compound  symmetry  case  functional  remark  result
LiLaGe2  Pnma  neutral germanium-site vacancy (V_Ge) (4-fold site), supercell of 32 atoms  r2SCAN+rVV10+SOC  -  average DOS within approximately ±0.4 eV of the Fermi level 0.285 states/eV per atom
NiSnTe4  P2/m  neutral tin-site vacancy (V_Sn), supercell of 24 atoms  DFT (LDA)  -  average DOS within approximately ±0.4 eV of the Fermi level 0.551 states/eV per atom
In3Al5N7P  P3m1  neutral aluminum-site vacancy (V_Al) (site 5 of 5), supercell of 48 atoms  DFT-r2SCAN  -  average DOS within approximately ±0.4 eV of the Fermi level 0.082 states/eV per atom
La5Ti2O12  C2/m  neutral lanthanum-site vacancy (V_La) (site 2 of 3), supercell of 38 atoms  AM05  -  average DOS within approximately ±0.4 eV of the Fermi level 0.911 states/eV per atom
BaScP2O8  P-3m1  neutral hydrogen at an interstitial site (H_i), supercell of 36 atoms  OFR2  -  average DOS within approximately ±0.4 eV of the Fermi level 0.574 states/eV per atom
Zr7C3N4  Cm  neutral carbon-site vacancy (V_C) (site 2 of 3), supercell of 42 atoms  DFT-PBEsol  -  average DOS within approximately ±0.4 eV of the Fermi level 0.266 states/eV per atom
NiSiP2  P3m1  antimony replacing silicon (Sb_Si), site fraction 1/9  DFT (LDA)  -  average DOS within approximately ±0.4 eV of the Fermi level 0.372 states/eV per atom
Pt2AgIrCu4Al12  Cm  -  DFT-PBEsol  -  average DOS within approximately ±0.4 eV of the Fermi level 0.201 states/eV per atom; enthalpy of mixing ΔH_mix from the P3m1 end members PtAgCu2Al6 and PtIrCu2Al6 -7.795 meV atom⁻¹
Co9Se8  I4/mmm  neutral cobalt-site vacancy (V_Co) (7-fold site), supercell of 34 atoms  WC  -  average DOS within approximately ±0.4 eV of the Fermi level 0.571 states/eV per atom
LaCoBN  P4/nmm  -  DFT-HSE06  -  average DOS within approximately ±0.4 eV of the Fermi level 0.104 states/eV per atom
Ni2Si3  P63/mmc  cobalt replacing nickel (Co_Ni), site fraction 1/12  OFR2  -  average DOS within approximately ±0.4 eV of the Fermi level 0.292 states/eV per atom
Co2Pt2Ni3  C2/m  -  DFT-PBEsol  -  average DOS within approximately ±0.4 eV of the Fermi level 1.287 states/eV per atom; spin polarization P close to the Fermi level -64.09 %; largest atomic spin magnetic moment 1.825 Bohr magnetons
Au3Ag  Pmm2  neutral gold on the silver site (Au_Ag), supercell of 32 atoms  DFT-PBEsol  -  average DOS within approximately ±0.4 eV of the Fermi level 0.279 states/eV per atom
Hf3AlN  Cmcm  tantalum replacing hafnium (Ta_Hf) (15-fold site), site fraction 1/18  OFR2  -  average DOS within approximately ±0.4 eV of the Fermi level 0.477 states/eV per atom
Au8In  I4/mmm  -  SOGGA  -  average DOS within approximately ±0.4 eV of the Fermi level 0.316 states/eV per atom
AgTaS3  Cmcm  -  r2SCAN+SOC  doubtful: the average over energy may be far from the value at the Fermi level itself, and can even change the other way  average DOS within approximately ±0.4 eV of the Fermi level 0.040 states/eV per atom